Calculated properties

Compound & Case & Theory & Remark & Result \\
\hline
zincblende ZnS with 8.33% Mg cation substitution & unstressed, disorder represented by a single Zn$_{44}$Mg$_{4}$S$_{48}$ quasirandom cell & HSE06 on r2SCAN+rVV10 geometries & this method missed its lab check & calculated band gap (counting any defect levels) 3.50 eV \\
hydroxylated (001) face of anatase-phase TiO$_{2}$ bearing 4.7 terminal OH groups per square nanometer & F atom (bonded to Cl, and to Ti of the surface) of intact adsorbed ClF3, coverage 0.78 × 10¹⁴ cm⁻² & r2SCAN ΔSCF on r2SCAN+rVV10 geometries & its lab check passed, but had no case like this; the real surface's full reconstruction is left out; partly dissociated, with a bond stretched by over 18%; less sure, as electrons probably drifted into a level that the hole pulls down & F 1s binding energy (referenced to the vacuum level of the adsorbate-free surface, calibrated to one measured line) 691.57 eV \\
interstitial O near the interface of amorphous HfO2 on amorphous In2O3 & 1.4 Å into the amorphous In2O3 from interface 1, bonded to 2 In + 1 O at charge +2, bonded to 4 In at charge -2 & r²SCAN & one site in one model; a metastable level in HSE06; the glass itself may hold the carrier; its depth differs with its charge; the same calculation in HSE06 missed its lab check & trap energy E$_{T}$ − E$_{V}$ for the +1/0 transition, with respect to the a-In$_{2}$O$_{3}$ valence band 0.15 eV \\
short-circuited metal-insulator-metal stack (metal: Mo(110), insulator: wurtzite Al$_{0.67}$Sc$_{0.33}$N(0001)) & 8 cation planes thick, ordered alloy with zigzag chains of the rarer cation, bcc Mo strained to fit the film, single domain, with Y in place of all the outermost cations at its top interface, polarized toward the top interface, planes counted from the interface that the polarization points away from & r2SCAN+rVV10 & not checked against measurements; an interface reacted & out-of-plane polar cation–anion displacement in cation layer 1 0.55 angstrom; out-of-plane polar cation–anion displacement in cation layer 2 0.52 angstrom; out-of-plane polar cation–anion displacement in cation layer 3 0.53 angstrom; out-of-plane polar cation–anion displacement in cation layer 4 0.53 angstrom; out-of-plane polar cation–anion displacement in cation layer 5 0.53 angstrom; out-of-plane polar cation–anion displacement in cation layer 6 0.52 angstrom \\